Computed values

* bare a-Al2O3, surface Al atom (bonded to 4 O; 2.4 Å below the adsorbate-free surface's top heavy atom) beside intact adsorbed ZnEt2, adsorbate coverage of 0.90 per nm²: HSE06 ΔSCF on r2SCAN+rVV10 geometries (remark: its lab check passed, but had no case like this; one small patch, and a learned potential made the glass; at best metastable, as a reacted form is lower; a bond of the surface opens) Al 2p3/2 CLS relative to the substrate component 0.17 eV
* AlN(0001) with 3/4 ML of F (1 ML = one per top-layer Al atom), surface Al atom (bonded to 3 N and F; 1.8 Å below the adsorbate-free surface's top heavy atom) beside intact adsorbed AlMe2Cl, adsorbate coverage of 1.00 per nm²: HSE06 ΔSCF on r2SCAN+rVV10 geometries (remark: its lab check passed, but had no case like this; the slab has an unscreened polarization field; the slab's own field lowers the top's lines by roughly 0.55 eV against the substrate's; at best metastable, as a reacted form is lower; a bond of the surface opens) Al 2p3/2 CLS relative to the substrate component 0.91 eV
* pristine NiAl(110), surface Al atom (bonded to 6 Ni and 4 Al, and to Mg of the adsorbate; 0.1 Å below the adsorbate-free surface's top heavy atom) beside adsorbed MgCp2 (with a ligand detached from its metal), adsorbate coverage of 1.08 per nm²: r2SCAN ΔSCF on r2SCAN+rVV10 geometries (remark: its lab check passed, but had no case like this; partly dissociated, with a bond stretched by over 18%) Al 2p3/2 CLS relative to the substrate component -0.15 eV, initial-state term of ΔE_B(Al 2p3/2) relative to the substrate line 0.07 eV, final-state relaxation term in BE(Al 2p3/2) − BE(substrate Al 2p3/2) -0.22 eV
* bare Cu(111) slab, Al atom (in C4H10AlO; bonded to O and C, and to 3 Cu of the surface) of the adsorbed product of the step AlMe2(OiPr) → AlMe(OiPr)* + Me*, adsorbate coverage of 1.14 per nm²: r2SCAN ΔSCF on r2SCAN+rVV10 geometries (remark: not checked against measurements; the product may have lower forms) core-level Al 2p3/2 binding-energy shift (relative to Al bonded to O and 2 C in gaseous AlMe2(OiPr), after adding the adsorbate-free surface's work function) -1.75 eV, initial-state part of the Al 2p3/2 shift (relative to Al bonded to O and 2 C in gaseous AlMe2(OiPr), after adding the adsorbate-free surface's work function) 1.38 eV, final-state (screening) part of the Al 2p3/2 shift (relative to Al bonded to O and 2 C in gaseous AlMe2(OiPr), after adding the adsorbate-free surface's work function) -3.13 eV
* bare TiN(100), Al atom (in C4H10Al; bonded to 2 C, and to N and Ti of the surface) of the adsorbed product of the step AlEt3 → AlEt2* + Et*, coverage 0.86 per nm²: PBEsol ΔSCF on r2SCAN+rVV10 geometries (remark: not checked against measurements; the product may have lower forms) core-level Al 2p3/2 binding-energy shift (relative to Al bonded to 3 C in gaseous AlEt3, after adding the adsorbate-free surface's work function) -3.49 eV
* α-cristobalite SiO2(101) with 4.9 single silanols per nm², Al atom (bonded to 3 N, and to O of the surface) of intact adsorbed Al(NEt2)3, coverage 0.61 per nm²: HSE06 ΔSCF on r2SCAN+rVV10 geometries (remark: not checked against measurements; at best metastable, as a reacted form is lower) core-level Al 2p3/2 binding-energy shift (relative to Al bonded to 3 N in gaseous Al(NEt2)3) 0.52 eV